First-principles data

GdCuCd in P-62m, (10-10) surface, 6.4 Å film / r2SCAN / electronic DOS in a window of about ±0.2 eV centered on the Fermi energy 0.765 states/eV per atom / electron spin polarization in an energy window around EF 34.64 % / largest on-site spin moment 7.456 Bohr magnetons